DFT-HSE06 gives BaTe4O9 (space group C2/c, no. 15) a magnetic moment per atom of 0.0 Bohr magnetons per atom.